Computed values

According to r2SCAN, the (110) surface of Ba11Sr4CaO16 in I4/mmm has a surface energy per unit area of 0.90 J/m2.
At the DD-r2SCANH with spin-orbit coupling level, trigonal HfRb₂F₆ in P3̄m1, No. 164 shows an offset of the lowest direct gap above the band gap computed with DD-r²SCANH of 0.00 eV.